{"formula": "monoclinic LiHf7Si7Te7", "sg": "P2/c, no. 13", "xc": "r2SCAN", "volume per atom [Å³ per atom]": 23.4}
{"formula": "tetragonal LiTa3Ru4", "sg": "I4/mmm, no. 139", "case": "(314)-oriented surface", "xc": "r2SCAN", "work function [eV]": 3.85}
{"formula": "tetragonal Zn2GaPN4", "sg": "I-4, no. 82", "xc": "r²SCAN+rVV10", "shear elastic modulus [GPa]": 110, "E [GPa]": 279}
{"formula": "rhombohedral Sc2Pd6B", "sg": "R-3m, no. 166", "xc": "r2SCAN", "net magnetic moment μ [Bohr magnetons per atom]": 0.00}
{"formula": "tetragonal ordered Mg0.5Cd0.5Te0.5S0.5", "sg": "I4/mmm, no. 139", "xc": "r2SCAN", "shear elastic modulus [GPa]": 14, "E [GPa]": 35}
{"formula": "rhombohedral DyAg3Te3", "sg": "R-3, no. 148", "xc": "r²SCAN+rVV10", "remark": "4f levels left out", "calculated E_g [eV]": 1.35}
{"formula": "KInO2", "sg": "R-3m", "xc": "r²SCANh", "calculated E_g [eV]": 3.67}
{"formula": "GdY17Ga6O36", "sg": "Cm", "xc": "r2SCAN", "shear elastic modulus [GPa]": 68, "E [GPa]": 176}